{"formula": "amorphous Ga-Zn-O with Ga:Zn = 1:5", "case": "O vacancy (charge +1; the missing O was bonded to 1 Ga and 3 Zn; nearest metals Ga at 1.7 Å, Zn at 2.0 Å, Zn at 2.6 Å, Zn at 2.8 Å and Ga at 3.2 Å)", "xc": "HSE06 on r2SCAN geometries", "remark": "not checked against measurements; a learned potential made the glass; this form is never the stable one in HSE06", "standard deviation of the full EPR spectrum due to In, Ga and H hyperfine splittings [mT]": 83.7, "square root of the second central moment of the full EPR spectrum due to In, Ga and H hyperfine interactions without the nucleus contributing most [mT]": 1.4, "spin PR (fraction of the ~150-atom supercell)": 0.035}
{"formula": "amorphous Ga-Zn-O with Ga:Zn = 2:1", "case": "O vacancy holding one H (charge 0; as H on metal; the missing O was bonded to 2 Ga and 1 Zn; nearest metals Zn at 1.7 Å, Ga at 2.1 Å, Ga at 2.5 Å, Ga at 3.0 Å and Ga at 3.2 Å)", "xc": "HSE06 on r2SCAN geometries", "remark": "not checked against measurements; a learned potential made the glass; it may ionize in a larger cell; this form is never the stable one in HSE06", "standard deviation of the full EPR spectrum due to In, Ga and H hyperfine splittings [mT]": 122.8, "square root of the second central moment of the full EPR spectrum due to In, Ga and H hyperfine interactions without the nucleus contributing most [mT]": 2.5, "spin PR (fraction of the ~170-atom supercell)": 0.022}